Calculated properties

With r2SCANh, we obtain for YBi17Sc6O36 [P1] a formation energy of -1.95 eV per atom.
With r2SCAN+rVV10, we obtain for Fe6ZnInN2 [C2/m] a formation energy of -0.05 eV per atom.
With r²SCAN, we obtain for LaMg3Ag2 [P6/mmm] a formation energy of -0.23 eV per atom.
With r²SCAN, we obtain for Ca12OsV7O32 [P1] a formation energy of -2.96 eV per atom.
Calculations on MnGe2O6 [P42/mnm] with r2SCAN+U yield a formation energy of -1.89 eV per atom.
Calculations on ordered Hg0.5Cd0.25Zn0.25S [I-42m] with HSEsol yield a formation energy of -0.56 eV per atom.
With r²SCAN, we obtain for Ca6Pd5 [Immm] a formation energy of -0.62 eV per atom.
With r2SCAN+U, we obtain for LiMnI3 [R-3] a formation energy of -1.03 eV per atom.
With r²SCAN, we obtain for Ti2Co3Sn [P-3m1] a formation energy of -0.39 eV per atom.
With r²SCAN, we obtain for KOCN [Ima2] a formation energy of -1.08 eV per atom.
With r²SCAN, we obtain for LaZnPb [P63/mmc] a formation energy of -0.66 eV per atom.
With r2SCAN+rVV10, we obtain for CuGa5Se8 [C2] a formation energy of -0.66 eV per atom.
Calculations on NaBiGeTe3 [P3m1] with r2SCAN+rVV10 yield a formation energy of -0.42 eV per atom.
With r²SCAN, we obtain for Ca4RhZr4Ge7O28 [P1] a formation energy of -2.56 eV per atom.
With r²SCAN, we obtain for Pd7Al3 [C2/m] a formation energy of -0.76 eV per atom.
With r²SCAN, we obtain for Chevrel phase InMo6S8 a formation energy of -0.77 eV per atom.